First-principles data

TiNb3Li4 [Im-3m], -1% biaxial strain in the (111) plane by GGA-PBEsol => cell volume per atom 15 Å3/atom
CoFe4Ni3 [P4mm], (100) in-plane biaxial strain of -1.2% by PET-OMat-S (machine-learned potential) => cell volume per atom 11 Å3/atom
Co2CuNi [P-6m2] by EAM (force field) => cell volume per atom 11 Å3/atom
AlC2CuO6 [R-3], (0001) in-plane biaxial strain of +1.5% by r²SCAN => calculated lowest direct band-gap energy E_dir 1.855 eV
Ba2LaCu3O7 [Pmmm], at 7.5 GPa by r²SCAN => calculated band gap 0.0 eV
ordered TaW0.5Mo0.5Se4 [P3m1] by r²SCAN => DOS within ~0.4 eV of E_F 0.332 states/eV per atom
D022 Al3Nb [I4/mmm] by SevenNet-0 (machine-learned potential) => formation energy from the elements -0.4 eV/atom
BiLuSe8Ta2 [Cm] by r²SCAN => calculated lowest direct band-gap energy E_dir 0.949 eV